Simulation summary

According to LAK on r2SCAN geometries, an In atom (bonded to 5 O; 3.95 Å from the defect) at interstitial H (charge -1; as H on metal; nearest metals In at 1.9 Å, In at 2.1 Å, In at 2.8 Å, In at 2.8 Å and Zn at 2.9 Å) in amorphous InGaZnO4 of low density (4.75 g/cm³) (remark: such values missed their lab check, which had only other elements; a learned potential made the glass; the structure isn't a minimum in HSE06; usually not the lowest form at this charge) has a C_Q(¹¹⁵In) of 212 MHz.